Simulation summary

Q: What does r2SCAN+rVV10 give for a RuAl(110)/Pca2_1-Hf₀.₅Zr₀.₅O₂(001)/RuAl(110) heterostructure under short-circuit boundary conditions (8 cation planes thick, ordered alloy, CsCl-type RuAl strained to fit the film, abrupt single-domain model, polarization counted from cubic fluorite, with 1/2 N added for each outermost cation at its top interface, polarized away from the top interface, at the interface that the polarization points away from) (remark: not checked against measurements)?
A: The greatest height of the film's O beyond its outermost cations is 1.77 Å.